{"compound": "spinel zinc cobaltite", "system": "(311) surface plane, treated as non-magnetic", "method": "r²SCAN", "surface energy γ [J/m²]": 2.26}
{"compound": "CuFe₄AlS₈ (copper iron aluminum sulfide)", "space_group": "R3m", "system": "(11-23) surface plane", "method": "r²SCAN", "surface energy γ [J/m²]": 0.56}
{"compound": "TiNiP", "space_group": "Pnma", "system": "(112) surface, no spin", "method": "r²SCAN", "surface energy γ [J/m²]": 1.94}
{"compound": "NaNbSiO5", "space_group": "P21/c", "system": "(10-2) surface", "method": "r2SCAN+rVV10", "surface energy γ [J/m²]": 1.29}
{"compound": "LuScVMoC₄", "space_group": "P-6m2", "system": "(10-10) surface plane", "method": "GGA-PBEsol", "surface energy γ [J/m²]": 2.27}
{"compound": "PdGaO2", "space_group": "P63/mmc", "system": "(11-20) surface", "method": "r²SCAN", "surface energy γ [J/m²]": 1.38}
{"compound": "spinel MnRh₂O₄", "system": "(311) surface plane", "method": "r2SCAN+U", "surface energy γ [J/m²]": 1.73}
{"compound": "BONH2", "space_group": "P212121", "system": "(130) surface", "method": "r2SCAN+rVV10", "surface energy γ [J/m²]": 0.21}
{"compound": "Ca2SmTaO6", "space_group": "P21", "system": "(11-2) surface", "method": "r²SCAN", "surface energy γ [J/m²]": 1.32}
{"compound": "Gd₂ZnAs₂O", "space_group": "R-3m", "system": "(0001) surface plane", "method": "r²SCAN", "surface energy γ [J/m²]": 0.51}
{"compound": "TiNiCu2", "space_group": "I4/mmm", "system": "(110) surface, no spin", "method": "r²SCAN", "surface energy γ [J/m²]": 2.19}
{"compound": "Ni8Pt", "space_group": "I4/mmm", "system": "(100) surface", "method": "r²SCAN", "surface energy γ [J/m²]": 2.36}
{"compound": "Ca₂BeSiF₂", "space_group": "P6₃/mmc", "system": "(0001) surface plane", "method": "r²SCAN", "surface energy γ [J/m²]": 0.48}
{"compound": "Pb₂SnTa₄O₁₃ (lead tin tantalum oxide)", "space_group": "Cm", "system": "(20-1) surface plane", "method": "GGA-PBEsol", "surface energy γ [J/m²]": 0.92}
{"compound": "W₂Si₃As₃SeS₃", "space_group": "P-6", "system": "(10-13) surface plane", "method": "r2SCAN+rVV10", "remark": "may be polar", "surface energy γ [J/m²]": 0.95}
{"compound": "K2AuAsS4", "space_group": "P21/m", "system": "(001) surface", "method": "r2SCAN+rVV10", "surface energy γ [J/m²]": 0.32}
{"compound": "Ca3Sc4O8", "space_group": "R-3m", "system": "(01-12) surface", "method": "r²SCAN", "surface energy γ [J/m²]": 0.91}
{"compound": "Zr3B4N", "space_group": "P-6m2", "system": "(10-14) surface", "method": "r²SCAN", "surface energy γ [J/m²]": 2.78}
{"compound": "MgTi(PO₄)₂", "space_group": "C2/m", "system": "(001) surface plane", "method": "r²SCAN", "surface energy γ [J/m²]": 0.76}
{"compound": "C54 niobium disilicide", "system": "(001) surface plane", "method": "r²SCAN", "surface energy γ [J/m²]": 2.28}
{"compound": "Sc₂Cd₂O (scandium cadmium oxide)", "space_group": "Fd-3m", "system": "(111) surface plane", "method": "r2SCAN+rVV10", "surface energy γ [J/m²]": 1.05}
{"compound": "SrYAlTiO₆", "space_group": "R3", "system": "(11-20) surface plane", "method": "r²SCAN", "surface energy γ [J/m²]": 1.37}
{"compound": "Hf2IrAl3", "space_group": "Ama2", "system": "(011) surface", "method": "r²SCAN", "surface energy γ [J/m²]": 2.01}
{"compound": "Ir₄Si₃As", "space_group": "Cmc2₁", "system": "(100) surface plane", "method": "r²SCAN", "surface energy γ [J/m²]": 1.69}
{"compound": "NaZn9Ga2", "space_group": "I41/amd", "system": "(210) surface", "method": "r²SCAN", "surface energy γ [J/m²]": 0.71}
{"compound": "intermetallic ScCuBe₄", "space_group": "Cmmm", "system": "(010) surface plane", "method": "GGA-PBEsol", "surface energy γ [J/m²]": 2.13}
{"compound": "Ta2VN5", "space_group": "Cmcm", "system": "(023) surface", "method": "r²SCAN", "surface energy γ [J/m²]": 0.96}
{"compound": "intermetallic RbSnBi", "space_group": "I-42d", "system": "(110) surface plane", "method": "r²SCAN", "surface energy γ [J/m²]": 0.19}
{"compound": "CsAgF₂ (cesium silver fluoride)", "space_group": "P4/mmm", "system": "(112) surface plane", "method": "r²SCAN", "remark": "perhaps lowered by a distortion", "surface energy γ [J/m²]": 0.22}
{"compound": "Zn2AsCl", "space_group": "I-42d", "system": "(211) surface", "method": "r2SCAN+rVV10", "surface energy γ [J/m²]": 0.52}
{"compound": "intermetallic Fe₂Pd", "space_group": "Immm", "system": "(101) surface plane", "method": "r²SCAN", "surface energy γ [J/m²]": 1.99}
{"compound": "Mo₂GeAs", "space_group": "P-6m2", "system": "(10-10) surface plane", "method": "r²SCAN", "surface energy γ [J/m²]": 2.08}